{"formula": "zinc blende boron arsenide", "case": "I_As defect", "xc": "DFT (r2SCAN)", "Bader charge of the I atom (defect charge +2) [e]": -0.09, "Bader charge of the I atom (defect charge +1) [e]": -0.01}